DFT results

fluorite-type PtAl2 (Fm-3m) (+1.2% uniaxial strain along [111]) was studied in DFT-PBEsol, where its DOS near E_F (about ±0.2 eV) equals 0.395 states/eV per atom, its average Fermi velocity equals 9.884 10⁵ m/s, its strain energy equals 1.081 meV/atom and its uniaxial stress (tension positive) equals 1.643 GPa.
Within DFT-PBEsol, FeCo2NiN (P4/mmm) (on the lattice of FeCo2PdN) is found to have a DOS near E_F (about ±0.2 eV) of 1.021 states/eV per atom, a spin polarization near the Fermi level of -66.50 % and a largest atomic spin magnetic moment of 2.423 μ_B.